Computed values

formula & space group & method & remark & hole mass (harmonic mean over directions) [m_e] \\
\hline
Zn₂CdSeTe₂ & P3m1 & PBEsol & doubtful: the gap is so narrow that the bands may be inverted & 0.130 \\